DFT results

When a surface Pd atom (bonded to 9 Pd, and to Hf of the adsorbate; level with the adsorbate-free surface's top heavy atom; one of 2 alike) beside intact adsorbed Hf(NMe2)4 on pristine Pd(111) (areal coverage of 0.95 per square nanometer) is calculated with r2SCAN ΔSCF on r2SCAN+rVV10 geometries (remark: its lab check passed, but had no case like this), the Pd 3d5/2 binding energy (referenced to the Fermi level, calibrated to one measured line) is 335.35 eV, the Pd 3d5/2 chemical shift referenced to the substrate's own Pd 3d5/2 line is 0.26 eV, the initial-state component of the Pd 3d5/2 binding energy shift with respect to the substrate line is -0.18 eV and the core-hole screening contribution to the Pd 3d5/2 BE shift relative to the substrate signal is 0.44 eV.